Calculated properties

Within r2SCAN+rVV10, a surface Ru atom (bonded to 9 Ru, and to W of the adsorbate; level with the adsorbate-free surface's top heavy atom) beside the adsorbed product of the step W(CO)6 → W(CO)5* + CO* on bare Ru(0001) (coverage 0.99 per nm²) (remark: the product may have lower forms) is found to have a lower end of the Ru–Ru bond-length range of 2.58 angstrom, a longest Ru–Ru bond of 2.76 angstrom and a r(Ru_surf–W_ads) of 3.23 angstrom.

Within DFT (r2SCAN), an In atom (bonded to 6 O; 3.31 Å from the defect) at interstitial H (charge -1; as a hydroxyl; nearest metals In at 2.5 Å, In at 2.5 Å, In at 2.8 Å, In at 3.0 Å and In at 3.3 Å) in amorphous In-Ga mixed oxide with a molar In-to-Ga ratio of 3:1 (remark: not checked against measurements; a learned potential made the glass; it may ionize in a larger cell; metals trap two of the electrons, and in HSE06 such forms are almost never as stable as charge +1; includes a lasting rearrangement of the glass; without the cell's charged background, about 0.2 eV higher per unit of positive charge; with the core hole its sign may differ) is found to have an In 1s binding energy shift without final-state effects, relative to the In average in the defect-free film of 0.08 eV and an initial-state chemical shift of the In 1s XPS binding energy from the same atom's defect-free value of 0.00 eV.

Within binary-encounter-Bethe (BEB) theory on G0W0 levels//ωB97X-D3(BJ), gaseous Ru(OAc)3 (name: tris(acetato)ruthenium) (remark: not checked against measurements) is found to have a total ionisation cross section σ_ion for 10 eV electrons of 0.193 Å², a total ionisation cross section σ_ion for 12 eV electrons of 0.939 Å², a total ionisation cross section σ_ion for 15 eV electrons of 3.31 Å², a total ionisation cross section σ_ion for 20 eV electrons of 9.15 Å², a total ionisation cross section σ_ion for 30 eV electrons of 18.3 Å² and a total ionisation cross section σ_ion for 50 eV electrons of 26.8 Å².

the elementary step Rh(cyclo[C(CHCH3)CHCHCHCH])(ads) → Rh(ads) + cyclo[C(CHCH3)CHCHCHCH](ads) on the Rh(100) surface was studied in harmonic transition-state theory on RPBE//rev-vdW-DF2 (remark: an adsorbate's ring lies on the surface, and has nearly left its metal; DFT didn't follow the whole path), where its log10 k_fwd (s⁻¹) at 200 °C equals 5.2, its log10 k_fwd (s⁻¹) at 300 °C equals 6.5 and its log10 k_fwd (s⁻¹) at 400 °C equals 7.4.

Within r2SCAN+rVV10, tetragonal SrTiO3(001) with SrO termination, initially bare, after uptake of 5.0 HBr/nm² (1.21 nm² slab cell) (remark: a rebuilt layer, which a real surface needn't reach) is found to have a shift of the vacuum level from the unmodified surface, relative to the potential deep in the slab of 2.89 eV.

Within ωB97X-D3(BJ), the transition state of the gas-phase protolysis MoO2(CH3O)Br + CH3OH → MoO2(CH3O)2 + HBr (singlet path) is found to have a d(H–Br) of the forming bond of 1.60 angstrom and a MBO of the forming H–Br bond of 0.64.

Within r2SCAN+rVV10, β-phase Si3N4(0001) with 6.0 OH and 6.0 NH per nm² and 5.3 HCl per nm² adsorbed on it (1.50 nm² slab cell) (remark: a rebuilt layer, which a real surface needn't reach; the starting surface has a lower form) is found to have a shift of the vacuum level from the unmodified surface, relative to the potential deep in the slab of 0.56 eV.

The band of the scissor of SiH2 bonded to N and O (mixed with the C-C stretch of CH3 bonded to C; one mode per cell) at the reacting site before the step O-H* + O-SiH2(NEt2)* → (O)2SiH2* + HNEt2 (earlier: SiH2(NEt2)2 binds at O-H and loses NEt2 as HNEt2) on amorphous InGaZnO4 with 6.9 OH per nm² (1.2 nm² cell) was studied in r2SCAN+rVV10 (remark: such values missed their lab check in r2SCAN+rVV10; one small patch, and a learned potential made the glass), where its vibrational frequency in the harmonic approximation equals 924 cm⁻¹.

The etch step (*O)Si(OH)3 + H2O(g) → *OH + Si(OH)4(g) (H2O breaking the last Si-O back bond, with a neighbouring group of the surface as the proton's relay; once the site has reacted with 1 H2O) on amorphous SiO2 with 4.1 OH per nm² (at a site where one Si atom starts bonded to O at 1.61, O at 1.62, O at 1.63, O at 1.64 Å, 1.45 nm² cell) was studied in transition-state theory on RPBE//r2SCAN+rVV10 (remark: r2SCAN+rVV10 missed its lab check on barriers; a higher saddle may lie on the way; one patch of a glass that a learned potential made; one site of one small amorphous model; the surface is metastable, as it has a lower form), where its log10 of the rate coefficient in s⁻¹ for crossing the activation barrier from the adsorbed state, 25 °C equals -10.2, its log10 of the rate coefficient in s⁻¹ for crossing the activation barrier from the adsorbed state, 250 °C equals -0.7 and its log10 of the rate coefficient in s⁻¹ for crossing the activation barrier from the adsorbed state, 600 °C equals 4.2.

Within r2SCAN-D4//ωB97X-D3(BJ), the gas-phase ligand exchange Ir(acac)(cod) + BCl3 → Ir(cod)Cl + BCl2OC(CH3)(CHC(CH3)(O)) (acac: acetylacetonate, cod: 1,5-cyclooctadiene) (remark: not checked against measurements) is found to have a relative enthalpy ΔH of the singlet TS in step 2 of 2 at 298 K (separated reactants as zero) of -28.3 kJ/mol.

polar orthorhombic Hf0.75Zr0.25O2 with Ge substituting for 6.25% of the cations (mechanically free, single SQS configuration Hf23Zr7Ge2O64, uniform polarization flip, spacer layers turn polar and polar layers turn into spacers) was studied in DFT (LDA) (remark: not checked against measurements), where its total energy change on polarization reversal with the dopant configuration frozen equals -1.9 meV per formula unit and its spontaneous polarisation along c, taken as half the switched charge equals 48.9 μC/cm2.

Within DFT (r2SCAN), a free-standing 0.64 nm thick (111) film of TaN (Fm-3m) (5-atomic-layer slab with two Ta-terminated surfaces) is found to have a N(E_F) of 0.383 states/(eV atom).

the acid dissociation [Pb(C2O4)(H2O)3] ⇌ [Pb(C2O4)(OH)(H2O)2]⁻ + H⁺ in water (ligand, in any protonation state: oxalate) was studied in PBE0-D3(BJ)/SMD//B3LYP-D4 with 12 explicit outer waters (remark: the same calculation in ωB97M-V/SMD missed its lab check; the method's mean absolute error on like measurements is 2.2 log units), where its ionisation constant pKa at 25 °C equals 7.5.

An O atom (bonded to 2 Ga and 2 Zn; 3.13 Å from the defect) at interstitial H (charge -1; as a hydroxyl; nearest metals Zn at 2.3 Å, Zn at 2.4 Å, Zn at 2.6 Å, Ga at 2.8 Å and Ga at 3.5 Å) in In-Ga-Zn oxide (amorphous, 1:2:1 metal atomic ratio) was studied in DFT (r2SCAN) (remark: such values missed their lab check; a learned potential made the glass; metals trap two of the electrons, and in HSE06 such forms are almost never as stable as charge +1; includes a lasting rearrangement of the glass), where its ¹⁷O QCC (C_Q) equals -3.78 MHz and its EFG tensor asymmetry equals 0.79.

Hg on Al's site in α-Al2O3 (R-3c) (net spin 2 μB at charge +1 and 1 μB at charge 0) was studied in DD-r2SCAN, where its (+/0) charge transition level above the VBM equals 2.45 eV and its (+/0) charge transition level below the CBM equals 7.70 eV.

An O atom (bonded to 2 In and 1 Ga; 2.92 Å from the defect) at an O vacancy (charge 0; the missing O was bonded to 1 In, 2 Ga and 1 Zn; nearest metals In at 1.6 Å, Ga at 1.7 Å, Ga at 2.3 Å, Zn at 2.8 Å and Ga at 3.4 Å) in In-Ga-Zn oxide (amorphous, 2:3:1 metal atomic ratio) was studied in LAK on r2SCAN geometries (remark: such values missed their lab check; a learned potential made the glass), where its ¹⁷O QCC (C_Q) equals 3.94 MHz.

Within HSE06-D3(BJ)//r2SCAN+rVV10 with a ωB97M-V cluster correction, the etch step (*Si)(*SiH)SiBr2 → the surface without it + SiBr2(g) (SiBr2 leaving; once the site has reacted with 1 HBr) on H-terminated Si(110) (one H per surface Si atom) (A_cell = 1.25 nm²) (remark: r2SCAN+rVV10 missed its lab check on desorption) is found to have an energy of reaction to form the isolated products of 1.21 eV and an E_des of the gaseous product of 0.45 eV.

diffusion of the interstitial B along the (103)[010] symmetric tilt grain boundary in C11b MoSi2 was studied in RPBE (remark: not checked against measurements), where its migration barrier along [010] equals 2.53 eV, its migration barrier along [-301] equals 2.60 eV, its migration barrier along the easiest direction, referenced to bulk equals 0.73 eV and its migration barrier in the easiest direction minus the bulk's, plus the segregation energy equals 0.08 eV.

Within r2SCAN+rVV10, a zero-bias junction of FE Hf0.5Zr0.5O2(001) (Pca2_1) with Ti-terminated TiN(111) on both sides (cation-ordered alloy, 8 cation planes thick, rocksalt TiN coherently strained to the film, sharp interfaces, no domain walls, P with respect to cubic fluorite, hydrogen excess of 1/2 per outermost cation at the upper interface, P toward that interface) (remark: not checked against measurements; the reference film became distorted at an interface) is found to have a top-interface n-type SBH change from its stoichiometric value of 1.08 eV.

Within DD-PBE0, molecular O2 trapped interstitially in an amorphous In/Ga/Zn oxide, In:Ga:Zn = 3:1:1 (sites beside voids, averaged) (remark: a learned potential made the glass; not checked against measurements, and a related check on crystals missed) is found to have a correlation energy U of 0.22 eV.

the reaction HF* → F* + H* on Al-terminated Al3Ti(110) precovered with 15.0 F per nm² (slab cell with a surface area of 1.4 nm²) was studied in optB88-vdW//rev-vdW-DF2 (remark: the same calculation in rev-vdW-DF2 missed its lab check on clean surfaces' barriers; the surface itself rearranges; the layer rearranges into a lower form than its reference; the layer has a lower arrangement that the search missed; the barrier may be too high, as the path starts above the reactants' lowest state; counts from the reactant's rearranged layer; the top may be too high, as its layer is in a higher form than the reactant's; may include a further rebuilding of the surface; a lower path, on which other bonds change too, may exist; the saddle is mainly another motion than the bond's breaking), where its E_a from the adsorbed reactant equals 1.56 eV.

Within hybrid DFT (HSE06), Se on As's site next to a vacancy of As in zinc-blende GaAs (F-43m) (net spin 0 μB at charge +2 and 1 μB at charge +1) (remark: one charge is never the lowest (negative U); the pair isn't bound at some charges) is found to have a generalized coordinate change ΔQ, charge states +2/+1 of 8.01 amu^½ Å and a peak atomic displacement for the +2/+1 charge-state pair of 0.66 angstrom.

Within r2SCAN+rVV10//rev-vdW-DF2, SiF2* dissociation to SiF* and F* on C54-phase TiSi2(131) with mixed Si/Ti termination (indexed with a < b < c) (remark: not checked against measurements) is found to have a ΔE_rxn (species adsorbed separately) of -0.29 eV.

HCOO adsorbed on CO-precovered Mo(321) with 9.0 CO per nm² (slab cell with a surface area of 1.11 nm²) was studied in rev-vdW-DF2 (remark: the layer rearranges into a higher form than its reference, and a lower one may exist; the layer has a lower arrangement that the search missed; the search may have missed a lower arrangement of the layer), where its Bader charge on the adsorbate (net) equals -0.61 e, its Δφ on adsorption equals -0.33 eV and its highest adsorbate normal-mode frequency (harmonic approximation) equals 3006 cm⁻¹.